Computed values

[ωB97X-D3(BJ)] the gas-phase abstraction Si(CH3)4 + O → Si(CH2)(CH3)3 + OH: d(C-H) for the reacting bond of reactant 1 = 1.10 Å, first-reactant Mayer bond order for the C–H bond that undergoes reaction = 0.93, first-reactant Hirshfeld net charge on the reacting C = -0.24 e
[ωB97X-D3(BJ)] product complex of the gas-phase abstraction Rh(EtCp)(CO)2 + F → Rh(cyclo[C(CHCH3)CHCHCHCH])(CO)2 + HF, doublet state: length of the C–H bond that is cleaved in the reaction = 3.19 Å, bond order (Mayer) of the C–H bond broken on going from reactants to products = 0.00, F-H bond distance (bond that forms during the reaction) = 0.95 Å, F–H Mayer BO (bond made in the reaction) = 0.92
[ωB97X-V] gas-phase oxidative-addition TS for Ru(C6H6) + CH4 → RuH(C6H6)(CH3), reaction step 1 of 2 on the singlet potential energy surface (remark: spin-contaminated): length of the C–H bond that is cleaved in the reaction = 1.13 Å, bond order (Mayer) of the C–H bond broken on going from reactants to products = 0.88, Ru-C bond distance (bond that forms during the reaction) = 2.71 Å, Ru–C Mayer BO (bond made in the reaction) = 0.17, Ru-H bond distance (bond that forms during the reaction) = 2.00 Å, Ru–H Mayer BO (bond made in the reaction) = 0.14
[ωB97X-D3(BJ)] the transition state of the gas-phase abstraction Rh(EtCp)(cod) + H → Rh(cyclo[C(CH2CH2)CHCHCHCH])(cod) + H2, doublet path; cod: 1,5-cyclooctadiene: d(C–H) of the breaking bond = 1.39 Å, C-H Mayer bond order (breaking bond) = 0.44, length of the forming H–H bond = 0.93 Å, Mayer bond order (MBO) of the H–H bond being formed = 0.55
[ωB97X-D3(BJ)] reactant complex of the gas-phase abstraction Ti(CH3CH(CH3)O)4 + CH3 → Ti(CH3CH(CH2)O)(CH3CH(CH3)O)3 + CH4, doublet state: length of the C–H bond that is cleaved in the reaction = 1.10 Å, bond order (Mayer) of the C–H bond broken on going from reactants to products = 0.96, C-H bond distance (bond that forms during the reaction) = 2.85 Å, C–H Mayer BO (bond made in the reaction) = 0.00
[ωB97X-D3(BJ)] the reactant complex of the gas-phase abstraction Al(N(CH3)2)3 + O → Al(CH3NCH2)(N(CH3)2)2 + OH, triplet: length of the C–H bond that is cleaved in the reaction = 1.10 Å, bond order (Mayer) of the C–H bond broken on going from reactants to products = 0.94, O-H bond distance (bond that forms during the reaction) = 2.64 Å, O–H Mayer BO (bond made in the reaction) = 0.00
[ωB97X-D3(BJ)] Cu(iPr-amd) + Cl → Cu(CH3CH(CH3)NC(CH2)NCH(CH3)CH3) + HCl in the gas phase, iPr-amd: N,N'-diisopropylacetamidinate: d(C-H) for the reacting bond of reactant 1 = 1.10 Å, first-reactant Mayer bond order for the C–H bond that undergoes reaction = 0.94, q(Cu) (Hirshfeld, reactant 1) = 0.36 e, first-reactant Hirshfeld net charge on the reacting C = -0.11 e
[ωB97X-D3(BJ)] reactant complex of the gas-phase abstraction Ru(PhEt)(chd) + F → Ru(cyclo[CH2CHCHCHCHCH])(PhEt) + HF, doublet; PhEt: ethylbenzene, chd: 1,3-cyclohexadiene: length of the C–H bond that is cleaved in the reaction = 1.10 Å, bond order (Mayer) of the C–H bond broken on going from reactants to products = 0.94, F-H bond distance (bond that forms during the reaction) = 3.55 Å, F–H Mayer BO (bond made in the reaction) = 0.00